Computed values

orthorhombic ordered Hf0.5Ti0.5Si2 (space group No. 38), +0.75% [100] uniaxial strain by DFT (PBE) => a 3.644 angstrom, cell parameter along the b axis 3.605 angstrom, c lattice constant 14.10 angstrom, theoretical density 6.074 g/cm3, mean nearest-neighbour distance 2.544 angstrom, min. Si–1NN distance 2.415 angstrom
cubic tungsten triselenide (WSe3) (space group No. 221) by DFT (PBE) => near-Fermi-level density of states (DOS, window half-width ≈ 0.2 eV) 0.716 states/eV per atom, shear modulus (VRH average) 30.16 GPa, polycrystalline Young's modulus (Hill) 80.05 GPa, elastic stiffness constant C11 170.3 GPa, elastic stiffness constant C12 30.48 GPa, elastic stiffness constant C44 15.80 GPa